Simulation summary

At the DFT (PBEsol) level, Ir₃Ge (Pm-3m, #221) shows a formation energy of 0.04 eV/atom.
At the r2SCAN meta-GGA level, ZrMnO₄ (P2₁/c, #14) shows a formation energy of -2.82 eV/atom.